First-principles data

Experiment gives GeSb2Te4 (layered tetradymite-like, R-3m) a formation enthalpy of -79.14 kJ/mol (298 K, silver-saturated, extrapolated from 455-505 K, EMF of galvanic cells). With rev-vdW-DF2, we obtain for GST124 (GeSb2Te4) [R3m, No. 160] an enthalpy of formation of -0.11 eV atom⁻¹.
Calculations on HgZnK4Cl8 [Pm, No. 6] with vdW-DF-cx yield a V/N of 29.3 Å³/atom.
With PET-OMat-S (machine-learned potential), we obtain for Sn2NiCuAg4 [Pm, No. 6] a V/N of 17.6 Å³/atom.
As measured, GaN (zincblende, F-43m) at ambient pressure has a band gap of 3.23 eV (direct, modulated photoreflectance). Calculations on zinc-blende gallium nitride [F-43m, No. 216] (under 3 GPa pressure) with B3LYP yield a calculated energy band gap of 3.32 eV.
Calculations on Al2Ni3O6 [Pnnm, No. 58] with PBE+U yield a lattice parameter a of 4.918 angstrom, a lattice parameter b of 5.560 angstrom and a lattice parameter c of 8.807 angstrom.
With GGA-PBEsol, we obtain for Al4In2PAs5 [Cm, No. 8] a ρ of 4.271 g/cc, an average nearest-neighbor distance ⟨dNN⟩ of 2.459 angstrom, a lattice parameter a of 15.15 angstrom, a lattice parameter b of 4.080 angstrom, a lattice parameter c of 9.710 angstrom and a β (conventional cell) of 105.7 °.
Calculations on B4AlSb5 [Imm2, No. 44] with GGA-PBE yield a V/N of 20.5 Å³/atom.
With GGA-PBE, we obtain for PtCo3GeSi3 [R3, No. 146] (biaxially strained by -2.4% in the (0001) plane) an out-of-plane strain normal to (0001) of 2.368 %.